Simulation summary

| Crystal | Space group | System | Theory | Result |
|---|---|---|---|---|
| Zr6MnInBi | P-6 | - | r2SCAN meta-GGA | mean density of states in a window of roughly ±0.4 eV centred on EF 1.013 states/eV per atom; mixing enthalpy with respect to P-62m Zr6MnIn2 and P-62m Zr6MnBi2 31.06 meV atom⁻¹ |
| Hf2ZrVMn2Si4 | Cm | - | DFT (PBEsol) | mean density of states in a window of roughly ±0.4 eV centred on EF 0.780 states/eV per atom; VRH shear modulus G 93.16 GPa; E_Hill 236.8 GPa; Γ-point frequency of the computational cell's topmost phonon branch 501.7 1/cm; mixing enthalpy with respect to C2/m HfZrMnSi2 and C2/m HfVMnSi2 15.40 meV atom⁻¹; Poisson's ratio (Voigt–Reuss–Hill average) 0.271 |
| SrPdZnGa | R3m | neutral antisite Pd on the Ga sublattice (Pd_Ga), supercell size: 32 atoms | HSE06 hybrid DFT | mean density of states in a window of roughly ±0.4 eV centred on EF 0.381 states/eV per atom |
| Ti3Ru2Cu | P4/mmm | substitutional Mn impurity at the Cu site (Mn_Cu), 1 in every 4 substituted | HSE06 hybrid DFT | mean density of states in a window of roughly ±0.4 eV centred on EF 0.440 states/eV per atom |
| NiAs-type IrSn | - | Bi atom occupying an Ir lattice site, Bi doping level: 5.56% | r2SCAN meta-GGA | mean density of states in a window of roughly ±0.4 eV centred on EF 0.422 states/eV per atom |
| IrRhNi2 | I-4m2 | Pd substituting for Rh, 1 in 9 | r2SCAN+SOC | mean density of states in a window of roughly ±0.4 eV centred on EF 1.290 states/eV per atom |
| BaLaAu4 | I-4m2 | - | r2SCAN+SOC | mean density of states in a window of roughly ±0.4 eV centred on EF 0.511 states/eV per atom |
| Cu5Ge | Cmmm | neutral antisite Cu on the Ge sublattice (Cu_Ge), supercell size: 36 atoms | HSE06 hybrid DFT | mean density of states in a window of roughly ±0.4 eV centred on EF 0.243 states/eV per atom |
| Ti5MnIr6 | Immm | substitutional Pd impurity at the Ir site (Pd_Ir) (13-fold site), 1 in every 12 substituted | DFT (PBEsol) | mean density of states in a window of roughly ±0.4 eV centred on EF 0.631 states/eV per atom; near-EF spin polarization -4.27 %; total spin magnetic moment of the cell 2.754 μ_B; maximum site-projected spin moment 2.182 μ_B |
| Sc3CoAg2 | Cmmm | - | DFT (PBEsol) | mean density of states in a window of roughly ±0.4 eV centred on EF 0.779 states/eV per atom |
| YNi3Ga2 | P6/mmm | substitutional Ca impurity at the Y site (Ca_Y) (6-fold site), 1 in every 6 substituted | r2SCAN+rVV10 | mean density of states in a window of roughly ±0.4 eV centred on EF 0.505 states/eV per atom |
| La2Pd4AuSb3 | P-4m2 | neutral Au interstitial (Au_i), supercell size: 30 atoms | WC | mean density of states in a window of roughly ±0.4 eV centred on EF 0.443 states/eV per atom |
| TiPt4Se5Te5 | P3m1 | Br substituting for Te (site 2 of 5), 1 in 15 | MS0 | mean density of states in a window of roughly ±0.4 eV centred on EF 0.360 states/eV per atom; near-EF spin polarization 7.79 %; total spin magnetic moment of the cell 0.281 μ_B; maximum site-projected spin moment 0.121 μ_B |
| SrRhAl4Si2 | P4/mmm | Hg substituting for Al, 1 in 16 | mBEEF | mean density of states in a window of roughly ±0.4 eV centred on EF 0.216 states/eV per atom |
| AgCu6 | I4/mmm | Au substituting for Ag, 1 in 5 | r2SCAN meta-GGA | mean density of states in a window of roughly ±0.4 eV centred on EF 0.281 states/eV per atom |
| ZrAgZnSn | Pmmm | - | HSE06 hybrid DFT | mean density of states in a window of roughly ±0.4 eV centred on EF 0.290 states/eV per atom |